A Zn atom (bonded to 2 C, and to O of the surface) of intact adsorbed ZnEt2 on am-InGaZnO4 with a surface OH concentration of 6.9 per nm² (coverage 0.43 × 10¹⁴ cm⁻²) was studied in r2SCAN+rVV10 (remark: one small patch, and a learned potential made the glass; the surface is metastable, as it has a lower form), where its distance from Zn to its nearest bonded C neighbour equals 1.96 angstrom, its d_max(Zn–C) equals 1.97 angstrom, its interatomic distance of the Zn-O bond (adsorbate to substrate) equals 2.13 angstrom and its height above the topmost non-hydrogen atom of the adsorbate-free surface equals 0.6 angstrom.